DFT results

Na2SnIr2S6 (sodium tin iridium sulfide) (C2/m, no. 12) by r²SCAN => shortest Ir–S bond length 2.38 angstrom, shortest Sn–S bond length 2.56 angstrom, shortest Na–S bond length 2.83 angstrom